| compound | symmetry | system | functional | remark | result |
|---|---|---|---|---|---|
| N4Ta2TiW | P3m1 | point defect Sb(Ta) (site 2 of 2), 25% Sb substitution | DFT (PBEsol) | - | density of states within about 0.4 eV of the Fermi energy 0.306 states/eV per atom |
| Pd3Se2 | Cmcm | - | MACE-MPA-0 (machine-learned potential) | without LO-TO splitting | ω_max(Γ) 145 cm^-1 |
| IrZnIn2 | P63/mmc | (11-20) surface, 11.1 Å film | optB88-vdW | doubtful: it includes the strain energy of another functional's geometry | specific surface energy 1.07 J m⁻² |
| Cl6In2RbY | R3 | point defect S(Cl) (site 2 of 2), sublattice concentration 1/24 | DFT-LDA | doubtful: it includes the strain energy of another functional's geometry | substitution energy E_sub 2.07 eV |
| S2Se4Sn3 | Cm | - | HSE06+D3(BJ) | - | computed band-gap energy 1.40 eV |
| TaCo2Ni | I-4m2 | - | EAM (force field) | - | isotropic shear modulus μ (Hill approximation) 75.81 GPa; E_Hill 203.8 GPa; elastic stiffness coefficient c11 291.3 GPa; elastic stiffness coefficient c12 216.4 GPa; elastic stiffness coefficient c13 175.2 GPa; elastic stiffness coefficient c33 261.0 GPa |
| GePtSn | F-43m | - | optB88-vdW | - | bulk modulus 89 GPa |
| Rh3Cu7 | C2/m | (110) surface, 7.0 Å film | BEEF-vdW | - | density of states within about 0.2 eV of the Fermi energy 1.041 states/eV per atom |
| F6MgTi | R-3 | point defect Ga(Ti), sublattice concentration 1/4 | r2SCAN+D3(BJ)-ATM | doubtful: it includes the strain energy of another functional's geometry | substitution energy E_sub 7.98 eV |
| CuLuSe3Sr | Cmcm | point defect P(Se) (5-fold site), sublattice concentration 1/18 | r2SCAN+D3(BJ)-ATM | - | substitution energy E_sub 2.31 eV |
| GeNiV | P2_1/m | (001) surface plane, 13.4 Å thick film | HSE06 hybrid DFT | - | electron work function 4.50 eV |
| CaGaRh2Si | I4mm | (100) surface plane, 4.1 Å thick film | r2SCAN meta-GGA | - | mean nearest-neighbour (NN) spacing 2.471 angstrom; vertical distance between the film's topmost and bottommost nuclei 2.493 angstrom; minimum interatomic distance 2.293 angstrom |
| Pt2Si3 | P63/mmc | - | DFT-LDA | - | density of states within about 0.2 eV of the Fermi energy 0.298 states/eV per atom |
| MnTa2W | Fm-3m | - | GAM | - | density of states within about 0.4 eV of the Fermi energy 0.696 states/eV per atom; isotropic shear modulus μ (Hill approximation) 120.1 GPa; E_Hill 308.8 GPa; elastic stiffness coefficient c11 406.3 GPa; elastic stiffness coefficient c12 156.6 GPa; elastic stiffness coefficient c44 117.1 GPa |
| Cr3Si-type PtTi3 | - | point defect Co(Pt), sublattice concentration 1/8 | DFT (PBEsol) | - | substitution energy E_sub 2.13 eV |
| C2Cr3 | Cmcm | vanadium replacing Cr (site 1 of 2), sublattice concentration 1/18 | AM05 | doubtful: it includes the strain energy of another functional's geometry | substitution energy E_sub -0.54 eV |
| SrCuCrAs2 | I-4m2 | (100) surface, 4.0 Å film | r2SCAN+rVV10 | - | electron work function 4.29 eV |
| Np | Pnma | (001) surface plane, 3.5 Å thick film | PET-OMat-S (machine-learned potential) | - | specific surface energy 2.04 J m⁻² |
| CaNiSi2 | P6_3/mmc | - | DFT (PBEsol) | - | density of states within about 0.2 eV of the Fermi energy 0.322 states/eV per atom; isotropic shear modulus μ (Hill approximation) 56.26 GPa; E_Hill 139.5 GPa; elastic stiffness coefficient c11 210.3 GPa; elastic stiffness coefficient c12 98.03 GPa; elastic stiffness coefficient c13 39.08 GPa |
| Al6La2Zn3 | P-62m | - | PET-OMat-S (machine-learned potential) | - | formation energy from the elements -0.38 eV atom⁻¹ |
| AsPRh | P2_1/c | (001) surface plane, 5.5 Å thick film | r2SCAN meta-GGA | - | electron work function 4.99 eV |
| Pt3RhZn4 | P4/mmm | - | r2SCAN meta-GGA | - | formation energy from the elements -0.59 eV atom⁻¹ |
| TiBiO4 | Cmcm | - | DFT-LDA | doubtful: it includes the strain energy of another functional's geometry | formation energy from the elements -2.29 eV atom⁻¹ |
| AgCu2 | I4/mmm | (110) surface plane, 9.6 Å thick film | EAM (force field) | - | specific surface energy 1.15 J m⁻² |
| BCd3O7P | Cm | - | optB88-vdW | - | computed band-gap energy 2.31 eV |
| Ca3ZnAl3Sn2 | P-62m | (10-10) surface, 12.6 Å film | r2SCAN meta-GGA | - | density of states within about 0.2 eV of the Fermi energy 0.358 states/eV per atom |
| IrIn | C2/m | (010) surface, 8.9 Å film | r2SCAN meta-GGA | - | specific surface energy 1.31 J m⁻² |
| Ti2NbMo5 | I4/mmm | neutral Nb-on-Mo antisite (next to 8 Mo), 32-atom cell | AM05 | - | density of states within about 0.4 eV of the Fermi energy 1.043 states/eV per atom |
| HgTe5Zn4 | Imm2 | (100) surface plane, 6.5 Å thick film | DFT-LDA | doubtful: it includes the strain energy of another functional's geometry | specific surface energy 0.46 J m⁻² |
| AgPd5Sn3 | P6_3/mcm | neutral point defect V(Sn), cell size N_atoms = 36 | r2SCAN meta-GGA | - | density of states within about 0.4 eV of the Fermi energy 0.405 states/eV per atom |
| AuCuRhZn | F-43m | neutral point defect Au(Cu), 32-atom cell, μi = μi(pure element) | PET-OMat-S (machine-learned potential) | - | E_f 0.55 eV |
| AlCaMgZn2 | I-4m2 | (100) surface plane, 6.3 Å thick film | r2SCAN meta-GGA | - | mean nearest-neighbour (NN) spacing 2.629 angstrom; vertical distance between the film's topmost and bottommost nuclei 4.240 angstrom; minimum interatomic distance 2.404 angstrom |